First-principles data

AlMo5 in Cmmm, +0.75% biaxial strain in the (010) plane / PET-OMat-S (machine-learned potential) / cell volume per atom 15.7 Å³ per atom